Compound  Space group  Functional  Calculated Eg [eV]  experiment
Li2H2Te  Immm  r2SCAN  3.5  -
Y₄GaSn  C2/c, no. 15  r2SCAN  0.0  -
Sr₂LaMoO₆  C2/m, no. 12  HSE06  1.6  -
KLiCrSe3  P21/m  HSE06  0.0  -
dichromium nitride (Cr₂N)  P2/c, no. 13  HSE06  0.6  Cr2N (P-31m): band gap = 0 eV (metallic, no gap)
Pd₁₃In₅  C2/m, no. 12  r2SCAN  0.0  -
FeAlW₂O₈  P1̄, no. 2  r²SCAN+U  1.2  -
RhIBr2  C2/m  HSE06  2.1  -